DFT-r2SCAN gives LiLa3HfTiO9 in P3c1 a shear elastic modulus of 67 GPa and a Young's modulus of elasticity of 166 GPa.